Calculated properties

With r2SCAN+rVV10, we obtain for cubic As₄Fe₃Zn₃ [Im-3m, #229] a formation energy of 0.1 eV per atom.
Calculations on YMnO2(BO3) [C2/m] with r2SCAN+U yield a formation energy of -2.8 eV per atom.
With r2SCAN+U, we obtain for FeSbO4 [Pnc2] a formation energy of -1.7 eV per atom.
With DFT (r2SCAN), we obtain for monoclinic N₄WZr₂ [P2₁, #4] a formation energy of -1.4 eV per atom.